Calculated properties

At the r²SCAN+rVV10 level, ScSAt in Pmmn shows an a-axis hole effective mass of 0.17 mₑ, a mh* (∥ c) of 1.0 mₑ and a hole effective mass along the b axis of 1.2 mₑ.

According to r²SCAN+rVV10, TlSb3S5 in P21/c has a hole mass 15° off [101] of 1.2 mₑ, a hole effective mass along the b axis of 1.8 mₑ and a hole mass 2° off [10−1] of 2.3 mₑ.

According to r²SCAN, KH3Se2O8 in P21/c has a hole effective mass along the b axis of 10 mₑ and a mh* (5° from a*) of 42 mₑ.

According to r²SCAN+rVV10, bismuth selenoiodide (BiSeI) in Pnma has a mh* (∥ c) of 0.78 mₑ, a hole effective mass along the b axis of 1.0 mₑ and an a-axis hole effective mass of 1.2 mₑ.

According to r²SCAN+rVV10, antimony triselenide (Sb2Se3) in P21/c has an effective mass of holes at 27° to the a-axis of 0.32 mₑ, a hole effective mass along the b axis of 1.1 mₑ and a hole mass 26° off [101] of 1.5 mₑ.

According to r²SCAN+rVV10, C14H10CdN6O6 in C2/c has a hole mass 2° off [10−1] of 19 mₑ.

According to r²SCAN+rVV10, C8H5MnO3 in P21/c has a hole effective mass along the b axis of 8.5 mₑ and a mh* (5° from a*) of 24 mₑ.

According to r²SCAN+rVV10, Cs2Mg2Te2Se in C2/m has a hole effective mass along the b axis of 0.96 mₑ, a valence-band hole effective mass at an angle of 20° to the reciprocal axis c* of 3.9 mₑ and a hole effective mass along [10−1] of 38 mₑ.

According to r²SCAN+U, Cs2Mn(SO4)F3 in P21/c has an effective mass of holes at 3° to the a-axis of 3.1 mₑ.

According to r²SCAN+rVV10, C16H13NO in P-1 has a hole mass 4° off [1−10] of 2.1 mₑ, a hole mass 22° off [11−1] of 9.4 mₑ and a hole mass 10° off [101] of 23 mₑ.

According to r²SCAN+rVV10, C5H6N4O in P21 has an effective mass of holes at 3° to the a-axis of 12 mₑ and a hole effective mass along the b axis of 26 mₑ.

At the r²SCAN+rVV10 level, RaAcAgS3 in C2/m shows a hole effective mass along the b axis of 0.62 mₑ, a mh* (∥ c) of 0.87 mₑ and a hole effective mass along a* of 10 mₑ.